Calculated properties

At the PET-OMat-S (machine-learned potential) level, HfZr3Ni4Ge4 (Pm) shows a mean atomic volume of 15.6 Å³ per atom. At the HSE06 level, CrPd14Te (P4/mmm, No. 123) shows an average DOS within approximately ±0.4 eV of the Fermi level of 0.673 states/eV per atom, a DOS spin polarization near E_F of 39.34 % and a maximum spin magnetic moment on a single atom of 3.621 Bohr magnetons. According to r²SCAN+SOC, a (101) slab of La3Ag2Zn (P4/mmm, No. 123) (10.6 Å thin film) has a calculated bandgap of 0.00 eV. At the LDA level, a (100) slab of BaSr4Ca8 (C2/m, No. 12) (18.9 Å thin film) shows an average DOS within approximately ±0.2 eV of the Fermi level of 1.347 states/eV per atom. At the LDA level, a (11-20) slab of CdIn4As4Se (R3m, No. 160) (6.5 Å thin film) shows an ionisation energy of 5.24 eV. At the HSE06 level, a (100) slab of Zr2TiRuN4 (P2_1/m, No. 11) (10.2 Å thin film) shows an average DOS within approximately ±0.2 eV of the Fermi level of 0.200 states/eV per atom. At the mTASK level, a (001) slab of PtAgO2 (P2/m, No. 10) (19.5 Å thin film) shows an electron work function of 5.14 eV. According to PBEsol, La2Ni2AsP (P-6m2, No. 187) has an average DOS within approximately ±0.2 eV of the Fermi level of 0.467 states/eV per atom. At the HSE06 level, a (100) slab of CdSn4Se5 (I4/m, No. 87) (14.0 Å thin film) (remark: doubtful: the cells may differ in a second way, such as a distortion that only some of them made, so their differences needn't come from the stated change) shows a calculated lowest direct band-gap energy E_dir of 1.069 eV. According to r2SCAN, a chromium-on-ruthenium substitution (CrRu) (site 1 of 2) in PbSnRu2O6 (R3, No. 146) (sublattice concentration 1/6) has an average DOS within approximately ±0.4 eV of the Fermi level of 0.375 states/eV per atom, a DOS spin polarization near E_F of -75.59 %, a net spin magnetic moment per cell of 8 Bohr magnetons and a maximum spin magnetic moment on a single atom of 2.557 Bohr magnetons. According to WC, a neutral native gallium interstitial (Ga(i)) in InGa5P4As2 (C222, No. 21) (24-atom supercell, referenced to the pure elements) (remark: doubtful: it includes the strain energy of another functional's geometry) has a ΔE_f of 3.07 eV. At the MS-PBEl level, TiPtAl5 (P4/mmm, No. 123) shows an average DOS within approximately ±0.4 eV of the Fermi level of 0.462 states/eV per atom.